Simulation summary

* WS₂ with Nb impurities at 10^18 cm⁻³, grown at 1100 °C under conditions corresponding to 0.1 on a scale from anion-poor (0) to anion-rich (1): r2SCAN log₁₀ of the hole density in cm⁻³ 17.55, acceptor depth 0.110 eV, log10 dopant solubility [cm^-3] 20.44, supersaturation in energy terms -1.13 eV
* arsenic-doped ZnTe with a dopant concentration of 10^18.2 cm⁻³, annealed at 250 °C after growth at 500 °C, an anion share of 0.51 and a hydrogen partial pressure of 10^−1 bar: r2SCAN log₁₀ of the hole density in cm⁻³ 18.05, supersaturation in energy terms -0.358 eV